Computed values

When Mo₄CoP (I422, #97) (cell parameters taken from Ta₄CoP) is calculated with HISS, the calculated band gap is 0.0 eV.
When Na₂CdI₄ (Cmmm, #65) is calculated with DD-RSH-CAM, the calculated band gap is 4.7 eV.
When B8 barium monoxide (uniaxial strain ε = -1.2% along [11̄00]) is calculated with B3LYP, the calculated band gap is 4.2 eV. As measured, unstrained BaO (phase not stated) has a band gap of 3.98 eV (2 K, direct, at X).
We ran LAK on Ti₃Cu (Fm3̄m, #225) and found that its calculated band gap is 0.0 eV.
We ran DFT-HSE06 on SrMgAl3 (I-4m2) and found that its calculated band gap is 0.0 eV.
When IrPtCuAl (F-43m) is calculated with DFT-HSE06, the calculated band gap is 0.0 eV.
We ran DFT-PBEsol on CdAlAsS (R3m, #160) and found that its calculated band gap is 1.2 eV.
We ran DFT-HSE06 on AgZn₂Ga (R3m, #160) (+2.25% shear, axes [11̄00] and [112̄0]) and found that its calculated band gap is 0.0 eV.
When Zn4S3O (P-43m) is calculated with DFT-HSE06, the calculated band gap is 2.3 eV.
When VMo2TaS8 (Pmm2) (+1.5% shear strain between [010] and [100]) is calculated with HSE06+D3(BJ), the calculated band gap is 0.0 eV.
When beta-trisilicon tetranitride (P6₃/m, #176) (+3.38% shear, axes [0001] and [11̄00]) is calculated with DD-RSH-CAM, the calculated band gap is 7.0 eV. Measurements on unstrained Si3N4 (amorphous) find a band gap of 5.0 eV (stoichiometric).
We ran HISS on K₂PbSb₂ (Ibam, #72) and found that its calculated band gap is 0.7 eV.
When Zn3Y2Mn (P4/mmm) is calculated with DFT-HSE06, the calculated band gap is 0.0 eV.
We ran DFT-HSE06 on Zr₂VCN₂ (Cm, #8) and found that its calculated band gap is 0.0 eV.
We ran DFT-HSE06 on Pb₄GeSn₃ (Amm2, #38) and found that its calculated band gap is 0.0 eV.
We ran HISS on BaZnGa3 (I4mm) and found that its calculated band gap is 0.0 eV.
When CdMgSTe (Pmm2, #25) ((100) biaxial strain, ε∥ = -2.25%, ε⊥ = 0) is calculated with DFT-PBEsol, the calculated band gap is 1.0 eV.
When Al₆P₂AsSb₃ (P3m1, #156) is calculated with DFT-HSE06, the calculated band gap is 0.9 eV.
We ran DFT-HSE06 on KNa₂PO₃S (Cm, #8) ((001) in-plane biaxial strain of -0.5%) and found that its calculated band gap is 5.4 eV.
We ran DD-RSH-CAM on GeC (P42/mnm) and found that its calculated band gap is 3.2 eV.
We ran DFT-r2SCAN on Cd4S2SeTe (I-42m) and found that its calculated band gap is 1.1 eV.
We ran r2SCANh on MgPbZnSe₃ (P3m1, #156) and found that its calculated band gap is 1.8 eV.
We ran DFT-r2SCAN on potassium ozonide (KO₃) (P2₁, #4) and found that its calculated band gap is 0.0 eV.
When Hf2SnS2Se4 (P3m1) (-1% uniaxial strain along [11-20]) is calculated with HSE06+D3(BJ), the calculated band gap is 0.8 eV.